According to HSE06, KCuZrSe3 (space group Cmcm) has an E_form of -1.3 eV/atom.